Computed values

orthorhombic SrAg6Zn6 (space group Immm, #71) was studied in r2SCAN, where its electron occupation of the 4d subshell per silver atom equals 9.9, its Ag 4d-band center vs. E_F (occupied states) equals -5.11 eV, its electron occupation of the 3d subshell per zinc atom equals 10 and its Zn 3d-band center vs. E_F (occupied states) equals -7.69 eV.

tetragonal Fr2AgCl4 (space group P4/mmm, #123) was studied in r2SCAN+rVV10, where its splitting between the top valence band and the next same-spin band equals 0.98 eV.

rhombohedral KNpCl6 (space group R-3, #148) was studied in r2SCAN+rVV10 shifted to the HSE06 gap, where its ordinary-ray index of refraction at a wavelength of 589 nm equals 1.95 and its c-axis refractive index at 589 nm equals 2.00.

Within r2SCAN+rVV10, hexagonal Cs4RbKAs2 (space group P-6m2, #187) is found to have an electron occupation of the 4s subshell per arsenic atom of 1.8, a DOS-weighted average of E − E_VBM over occupied As 4s states of -8.40 eV, an electron occupation of the 4p subshell per arsenic atom of 4.8 and a DOS-weighted average of E − E_VBM over occupied As 4p states of -0.42 eV.